First-principles data

formula & symmetry & system & theory & result & measured \\
\hline
Nb₂VSn intermetallic & Ama2 & (010) slab, 11.0 Å film & PBE & work function Φ 4.43 eV & - \\
indium gallium aluminum antimonide InGa₂Al₂Sb₅ & Imm2 & (100) slab, 8.9 Å film & PBE & γ_surf 0.46 J/m² & - \\
scandium yttrium indium oxide Sc₂YInO₆ & R3 & - & PBE & average electron effective mass 0.56 m0 & - \\
LiC & Immm & Mg substituting for Li, 1 in 16 & PET-OMAD-S+D3(BJ) (machine-learned potential) & substitutional energy -0.47 eV & - \\
BaNiS2 & P4/nmm & (100) surface, 6.5 Å film & PBEsol & average nearest-neighbour interatomic distance 2.427 Å; film thickness t from the outermost nuclear positions 4.433 Å; minimum interatomic distance 2.175 Å & - \\
Ge2 Se1 Sn1 Te2(010) slab & Cm & 4.2 Å film & HSE06@PBE & calculated direct gap Eg,dir 1.037 eV & - \\
WMoSe2Te2 & Cm & sheet, 2 layers & LDA & CBM depth below vacuum 4.12 eV & - \\
rh-In₂O₃(0001) slab & - & 7.4 Å film & PBE0@PBE & calculated direct gap Eg,dir 3.556 eV & bulk In2O3 (cubic, Ia-3): band gap = 2.8 eV \\
titanium silicide TiSi & - & (010) thin film, about 10 Å thick & SCAN & DOS near EF (about ±0.2 eV) 0.620 states/eV per atom & - \\
zirconium nickel silicide ZrNiSi₂ & Pmn2₁ & (010) slab, 11.3 Å film & revPBE & DOS near EF (about ±0.2 eV) 0.496 states/eV per atom & - \\
Ge1 O4 Sn1(010) slab & Cmmm & 13.1 Å film & r2SCAN & CBM depth below vacuum 6.34 eV & - \\
potassium gold chloride KAuCl₄ & I4/mcm & (100) slab, 3.5 Å film & PW91 & CBM depth below vacuum 5.11 eV & - \\
silver lead oxide Ag₅Pb₂O₆ & P-31m & In_Pb, 25% In & r2SCAN+rVV10 & DOS near EF (about ±0.4 eV) 0.065 states/eV per atom & - \\
Si3C2Ge & C2 & neutral C-on-Ge antisite, 36-atom cell, from the pure elements & PBE & formation enthalpy -1.63 eV & - \\
Ge1 S2 Se2 Sn1 & C2 & - & PBEsol & formation energy per atom -0.29 eV/atom & - \\
B1 BaS(110) slab & - & 6.7 Å film & revPBE+D3 & γ_surf 0.93 J/m² & - \\